First-principles data

Crystal	Symmetry	Case	Functional	Remark	Result
the gas-phase dissociative electron attachment e⁻ + In(NH2) → In⁻ + NH2	-	-	r2SCAN-D4//ωB97X-D3(BJ)	not checked against measurements; an atom's spin-orbit lowering may be too small	thermochemical threshold energy at 0 K 2.48 eV
bare α-Al2O3(1-102)	-	recoil ejection of O from the surface, outermost O atom with 3 O-Al bonds to the surface, 11.69 eV recoil along the outward surface normal, 1.22 nm² cell, 0 K, single trajectory	r2SCAN molecular dynamics	-	magnetic moment within the O's atomic spheres (at 4.62 fs) 0.00 μB; magnetic moment within the O's atomic spheres (at 9.76 fs) 0.00 μB; magnetic moment within the O's atomic spheres (at 14.81 fs) 0.00 μB; magnetic moment within the O's atomic spheres (at 22.38 fs) 0.64 μB; magnetic moment within the O's atomic spheres (at 32.19 fs) 1.13 μB; magnetic moment within the O's atomic spheres (at 44.05 fs) 1.24 μB
cubic La2O3	Ia-3	Bi on La's site, on the 8a site with 6 O neighbours at a mean 2.45 Å	r2SCAN with HSE06 band edges	-	zero phonon line (electron capture at charge +2) 3.21 eV; relaxation energy (electron capture at charge +2) 1.16 eV; mean phonon energy (electron capture at charge +2) 62 meV; lower bound on the Huang Rhys factor (electron capture at charge +2) 18.8; classical barrier to nonradiative capture (electron capture at charge +2) 0.91 eV; emission width at 300 K (electron capture at charge +2) 0.69 eV
O on S's site in free-standing monolayer GaS	-	-	HSE	not checked against measurements	formation energy when neutral (from O2 gas and α-S) -1.14 eV
monoclinic (P21/c) Hf0.5Zr0.5O2 with La on 6.25% of the cation sites and compensating vacancies on 1.56% of the O sites	-	clamped to the polar phase's (001) plane at +1% biaxial strain, in its own lowest orientation, one quasi-random Hf15Zr15La2O63 cell	GGA-PBEsol	not checked against measurements	theoretical band gap (counting any defect levels) 3.5 eV
the aqueous oxidation of the Ge-Si bond of GeH2(SiH3)-SiH3 (a cluster model of SiGe) by peracetic acid	-	3 further explicit waters, etchant at 1 mol/L, one-step oxidation	PBE0-D3(BJ)/SMD//B3LYP-D4	this method missed its lab check	Gibbs energy of the reactant complex relative to the separated reactants (25 °C) 22.5 kJ/mol; Gibbs energy of the transition state relative to the separated reactants (Ge-O forms, Si-O forms, Ge-Si breaks, O-O breaks and 2 H transfers, 25 °C) 98.6 kJ/mol; Gibbs energy of the product complex relative to the separated reactants (25 °C) -381.0 kJ/mol
4H-silicon carbide	P6<sub>3</sub>mc, hexagonal	I incorporated on the C sublattice (I<sub>C</sub>), 4H, hexagonal C site, charge state +3	GGA-PBEsol	from a small supercell, whose images affect the defect strongly	on-site force constant of I (softest direction) 18.7 eV/Å²; on-site force constant of I (intermediate direction) 18.9 eV/Å²; on-site force constant of I (stiffest direction) 18.9 eV/Å²
EtCpH(ads) on Ni(111)	-	EtCpH: 1-ethylcyclopentadiene	detailed balance with unit sticking on rev-vdW-DF2	this method missed its lab check on binding energies	log10 of the desorption rate constant in s⁻¹ (200 °C) -0.6; log10 of the desorption rate constant in s⁻¹ (300 °C) 2.7; log10 of the desorption rate constant in s⁻¹ (400 °C) 4.9
a free-standing (100) film of 6 cation layers cut from cubic (fluorite, Fm-3m) CeO2	-	with 4 H2O taken up on each face per 29 Å² cell	PBEsol on r2SCAN+rVV10 geometries	not checked against measurements; some molecules are loosely bound and turn easily; sensitive to the arrangement of H	magnitude of the difference between its faces' vacuum levels 0.00 eV
gaseous NH2Br⁻	-	doublet, in loosely held pieces, anion of: bromoamine	ωB97X-D3(BJ)	-	shortest N-H distance 1.027 Å; N-Br distance 3.524 Å
beta-silicon nitride	P6<sub>3</sub>/m, hexagonal	complex formed by C incorporated on the Si sublattice and a N vacancy defect (C<sub>Si</sub>–v<sub>N</sub>), charge state -2, total spin 1/2, N site with CN = 3 (avg. N–Si 1.74 Å), point group ≈ C1	DD-PBE0 on HSE06 geometries	-	net spin on all the C atoms 0.70 electrons; net spin on all the N atoms 0.19 electrons; net spin on all the Si atoms 0.11 electrons
w-AlN(0001) capacitor (Al(001) electrodes, shorted, V = 0)	-	monodomain ferroelectric 8 cation layers thick, fcc Al constrained to its in-plane lattice, abrupt interfaces	PBEsol with a finer k-mesh on r2SCAN+rVV10 geometries	the same calculation in r2SCAN+rVV10 missed its lab check; an electrode reconstructed; includes any change in the interface's bonding	change in the electron barrier on polarization switching (pointing away from the electrode minus toward it) -0.02 eV